{"compound": "ZrTi2Se6", "space_group": "R-3, #148", "system": "(0001) plane strained biaxially by +1.5%", "method": "r2SCAN+D3(BJ)", "strain normal to the (0001) plane [%]": -0.854}
{"compound": "In5AlAs2Sb4", "space_group": "P3m1, #156", "system": "(0001) plane strained biaxially by -2%", "method": "r2SCAN", "strain normal to the (0001) plane [%]": 1.174}
{"compound": "ScI3", "space_group": "R-3", "system": "-1.5% biaxial strain in the (0001) plane", "method": "r2SCAN+D3(BJ)", "strain normal to the (0001) plane [%]": 0.571}
{"compound": "ordered SnSe0.5S1.5", "space_group": "R-3m, #166", "system": "(0001) plane strained biaxially by +2.4%", "method": "r2SCAN", "strain normal to the (0001) plane [%]": -1.063}
{"compound": "HfSnPtSe6", "space_group": "R3, #146", "system": "(0001) plane strained biaxially by -1.2%", "method": "r2SCAN+D3(BJ)", "strain normal to the (0001) plane [%]": 1.157}
{"compound": "NaRb2TlF6", "space_group": "R-3, #148", "system": "(0001) plane strained biaxially by -1.5%", "method": "r2SCAN", "strain normal to the (0001) plane [%]": 1.568}
{"compound": "Sn3Ge2S10", "space_group": "P-3m1", "system": "-2.4% biaxial strain in the (0001) plane", "method": "r2SCAN+rVV10", "strain normal to the (0001) plane [%]": 1.681}
{"compound": "ScInSb2S6", "space_group": "R3m, #160", "system": "(0001) plane strained biaxially by +1.5%", "method": "r2SCAN+rVV10", "strain normal to the (0001) plane [%]": -1.237}
{"compound": "magnesite (MgCO3)", "space_group": "R-3c", "system": "+0.75% biaxial strain in the (0001) plane", "method": "PBEsol", "strain normal to the (0001) plane [%]": -0.598}
{"compound": "r-BN", "system": "(0001) plane strained biaxially by -1.5%", "method": "r2SCAN+rVV10", "strain normal to the (0001) plane [%]": -0.114}
{"compound": "KMg4Sb3", "space_group": "R-3m, #166", "system": "(0001) plane strained biaxially by +2%", "method": "HSE06", "strain normal to the (0001) plane [%]": -1.089}
{"compound": "ZrTe2", "space_group": "R-3m", "system": "-1% biaxial strain in the (0001) plane", "method": "r2SCAN+D3(BJ)", "strain normal to the (0001) plane [%]": 0.457}
{"compound": "Ca3S2Te", "space_group": "P-3m1", "system": "-0.75% biaxial strain in the (0001) plane", "method": "r2SCAN", "strain normal to the (0001) plane [%]": 0.535}
{"compound": "MgYIr2Ga2", "space_group": "P-3m1", "system": "-1% biaxial strain in the (0001) plane", "method": "r2SCAN", "strain normal to the (0001) plane [%]": 0.813}
{"compound": "ordered Sn0.4Ge0.2Si0.4", "space_group": "R-3m, #166", "system": "(0001) plane strained biaxially by -0.8%", "method": "r2SCAN", "strain normal to the (0001) plane [%]": 0.352}
{"compound": "MnNi3Ga2", "space_group": "P-3m1, #164", "system": "(0001) plane strained biaxially by -1.5%", "method": "r2SCAN", "strain normal to the (0001) plane [%]": 0.966}
{"compound": "Zr3S4Te2", "space_group": "P-3m1, #164", "system": "(0001) plane strained biaxially by -1%", "method": "r2SCAN+rVV10", "strain normal to the (0001) plane [%]": 0.501}
{"compound": "InGaTe2", "space_group": "P3m1", "system": "-2.4% biaxial strain in the (0001) plane", "method": "r2SCAN+D3(BJ)", "strain normal to the (0001) plane [%]": 1.594}
{"compound": "Mg2SSe", "space_group": "R-3m", "system": "-1% biaxial strain in the (0001) plane", "method": "r2SCAN", "strain normal to the (0001) plane [%]": 0.512}
{"compound": "MgCd2S2Te", "space_group": "P3m1, #156", "system": "(0001) plane strained biaxially by +3%", "method": "HSE06", "strain normal to the (0001) plane [%]": -2.235}
{"compound": "MoSTe", "space_group": "R3m, #160", "system": "(0001) plane strained biaxially by +1%", "method": "r2SCAN+D3(BJ)", "strain normal to the (0001) plane [%]": -0.598}
{"compound": "Sc2CH2", "space_group": "P-3m1, #164", "system": "(0001) plane strained biaxially by +0.5%", "method": "r2SCAN", "strain normal to the (0001) plane [%]": -0.280}
{"compound": "Mg3N2", "space_group": "P63/mmc, #194", "system": "(0001) plane strained biaxially by -2.25%", "method": "HSE06", "strain normal to the (0001) plane [%]": 1.035}
{"compound": "ordered SnS0.5Se0.5Te", "space_group": "P3m1, #156", "system": "(0001) plane strained biaxially by +2%", "method": "r2SCAN+D3(BJ)", "strain normal to the (0001) plane [%]": -2.505}